{"compound": "reaction of Nb(CH3O)5 with HCOOH to form Nb(CH3O)4(HCOO) and CH3OH in the gas phase", "method": "PBE0-D3(BJ)//ωB97X-D3(BJ)", "remark": "the same calculation in ωB97M-V missed its lab check on transition metals' reaction enthalpies", "reaction enthalpy at 298 K [kJ/mol]": -41.5}
{"compound": "gas-phase ligand-exchange reaction WHCl5 + SiH4 → WH2Cl4 + SiH3Cl", "method": "ωB97M-V//ωB97X-D3(BJ)", "remark": "not checked against measurements", "reaction enthalpy at 298 K [kJ/mol]": -60.7, "Gibbs energy of reaction at 100 °C and 1 bar [kJ/mol]": -66.2, "Gibbs energy of reaction at 200 °C and 1 bar [kJ/mol]": -67.7, "Gibbs energy of reaction at 300 °C and 1 bar [kJ/mol]": -69.2, "Gibbs energy of reaction at 400 °C and 1 bar [kJ/mol]": -70.7}
{"compound": "formation of Ti(SiHClF)F3 from TiF4 and SiHCl via gas-phase insertion", "method": "CCSD(T)//ωB97X-D3(BJ)", "remark": "the same calculation in ωB97M-V missed its lab check on transition metals' reaction enthalpies", "reaction enthalpy at 298 K [kJ/mol]": -123.3}
{"compound": "gas-phase ligand-exchange reaction SiH2ICH2CH3 + Zn(C2H5)2 → SiH2(CH2CH3)2 + Zn(C2H5)I", "method": "r²SCAN-D4//ωB97X-D3(BJ)", "remark": "not checked against measurements", "reaction enthalpy at 298 K [kJ/mol]": -96.7}
{"compound": "the gas-phase oxidative addition Ni(CO)3 + HBr → NiHBr(CO)3", "method": "PBE0-D3(BJ)//ωB97X-D3(BJ)", "remark": "the same calculation in ωB97M-V missed its lab check on transition metals' reaction enthalpies", "reaction enthalpy at 298 K [kJ/mol]": 0.8}
{"compound": "the gas-phase protolysis Si(CH3)3(N(CH3)2) + CH3SH → Si(CH3)2(N(CH3)2)(SCH3) + CH4", "method": "ωB97M-V//ωB97X-D3(BJ)", "reaction enthalpy at 298 K [kJ/mol]": -71.6, "Gibbs energy of reaction at 100 °C and 1 bar [kJ/mol]": -61.4, "Gibbs energy of reaction at 200 °C and 1 bar [kJ/mol]": -58.1, "Gibbs energy of reaction at 300 °C and 1 bar [kJ/mol]": -54.7, "Gibbs energy of reaction at 400 °C and 1 bar [kJ/mol]": -51.1}
{"compound": "reaction of RuOF4 with HCOOH to form RuO(HCOO)F3 and HF in the gas phase", "method": "PW6B95-D3(BJ)//ωB97X-D3(BJ)", "remark": "the same calculation in ωB97M-V missed its lab check on transition metals' reaction enthalpies", "reaction enthalpy at 298 K [kJ/mol]": -20.4}
{"compound": "the gas-phase protolysis Al(CH3)2Cl + CH3C(O)OH → Al(CH3C(O)O)(CH3)2 + HCl", "method": "ωB97M-V//ωB97X-D3(BJ)", "reaction enthalpy at 298 K [kJ/mol]": -48.1, "Gibbs energy of reaction at 100 °C and 1 bar [kJ/mol]": -31.7, "Gibbs energy of reaction at 200 °C and 1 bar [kJ/mol]": -27.5, "Gibbs energy of reaction at 300 °C and 1 bar [kJ/mol]": -23.4, "Gibbs energy of reaction at 400 °C and 1 bar [kJ/mol]": -19.5}
{"compound": "gas-phase reaction Nb(N(CH3)2)5 + H → Nb(CH3NCH2)(N(CH3)2)4 + H2", "method": "PW6B95-D3(BJ)//ωB97X-D3(BJ)", "remark": "the same calculation in ωB97M-V missed its lab check on transition metals' reaction enthalpies", "reaction enthalpy at 298 K [kJ/mol]": -110.6}
{"compound": "the gas-phase protolysis NiCp(NO) + HCOOH → Ni(HCOO)(NO) + CpH", "method": "r²SCAN-D4//ωB97X-D3(BJ)", "remark": "the same calculation in ωB97M-V missed its lab check on transition metals' reaction enthalpies; spin-contaminated", "reaction enthalpy at 298 K [kJ/mol]": 89.7}
{"compound": "the gas-phase abstraction RhH(CO)4 + F → Rh(CO)4 + HF", "method": "CCSD(T)//ωB97X-D3(BJ)", "remark": "the same calculation in ωB97M-V missed its lab check on transition metals' reaction enthalpies", "reaction enthalpy at 298 K [kJ/mol]": -273.5}
{"compound": "the gas-phase protolysis Cu(iPr-amd) + CH3CH(CH3)OH → Cu(CH3CH(CH3)O) + HiPr-amd", "system": "HiPr-amd: N,N'-diisopropylacetamidine, iPr-amd: N,N'-diisopropylacetamidinate", "method": "r²SCAN-D4//ωB97X-D3(BJ)", "remark": "the same calculation in ωB97M-V missed its lab check on transition metals' reaction enthalpies", "reaction enthalpy at 298 K [kJ/mol]": 43.4}